Simulation summary

GeSr$_4$Zn$_3$ (space group Pmm2), neutral Vac$_\text{Zn}$ (site 1 of 3), 32-atom cell by r2SCAN meta-GGA → average DOS within approximately ±0.4 eV of the Fermi level 0.680 states/eV per atom
AlB2-type B$_2$Hf by v2-sregTM → average DOS within approximately ±0.4 eV of the Fermi level 0.099 states/eV per atom
Al$_2$Ni (space group Fm$\bar{3}$m) by rSCAN → average DOS within approximately ±0.4 eV of the Fermi level 0.434 states/eV per atom
Ni18Al4GaSi (space group I4/mmm) by r2SCAN meta-GGA → average DOS within approximately ±0.4 eV of the Fermi level 0.622 states/eV per atom, spin polarization around the Fermi energy -47.59 %, maximum site-projected spin moment 0.332 μ_B, mixing energy relative to Ni$_9$Al$_2$Si and Ni$_9$Al$_2$Ga in the P4/mmm structure -4.716 meV/atom
Au$_5$BiCu (space group P4/mmm) by r2SCAN+rVV10 → average DOS within approximately ±0.4 eV of the Fermi level 0.334 states/eV per atom
HfGa2-type Al$_2$Ti, Sn$_\text{Ti}$, 1 in 8 by MS-PBEl → average DOS within approximately ±0.4 eV of the Fermi level 0.500 states/eV per atom
gamma AlTi, Mo$_\text{Ti}$, 1 in 16 by HSE06 hybrid DFT → average DOS within approximately ±0.4 eV of the Fermi level 0.554 states/eV per atom
Zr2GeAsTe2 (space group P-4m2) by BEEF-vdW → average DOS within approximately ±0.4 eV of the Fermi level 0.364 states/eV per atom
L12 Ni3Sn (space group Pm-3m), Ru substituting for Sn, 1 in 8 by r2SCAN meta-GGA → average DOS within approximately ±0.4 eV of the Fermi level 0.743 states/eV per atom, spin polarization around the Fermi energy -20.45 %, maximum site-projected spin moment 1.638 μ_B
CaAu6Ga2 (space group P-31m), neutral Ga vacancy, 27-atom cell by DFT (PBEsol) → average DOS within approximately ±0.4 eV of the Fermi level 0.372 states/eV per atom
Pu$_2$Rh$_9$Ta (space group P$\bar{3}$m1) by HSE06 hybrid DFT (remark: doubtful: a missing or small moment may come from starting with too little spin, or none) → average DOS within approximately ±0.4 eV of the Fermi level 1.130 states/eV per atom
GaNi$_2$V (space group P6$_3$/mmc), neutral N$_\text{i}$, 32-atom cell by r2SCAN+rVV10 → average DOS within approximately ±0.4 eV of the Fermi level 0.671 states/eV per atom
Ag$_2$InMg$_2$ (space group P4/mbm), Sn$_\text{In}$, 1 in 6 by DFT-LDA (remark: doubtful) → average DOS within approximately ±0.4 eV of the Fermi level 0.277 states/eV per atom
Co$_3$Cu$_3$S$_8$ (space group R$\bar{3}$m) by DFT-LDA → average DOS within approximately ±0.4 eV of the Fermi level 0.589 states/eV per atom
CoGeHf (space group P4/nmm), neutral Vac$_\text{Ge}$, 24-atom cell by WC → average DOS within approximately ±0.4 eV of the Fermi level 0.714 states/eV per atom
GaMg$_{14}$Zn (space group P$\bar{6}$m2), neutral H$_\text{i}$, 48-atom cell by DFT (PBEsol) → average DOS within approximately ±0.4 eV of the Fermi level 0.371 states/eV per atom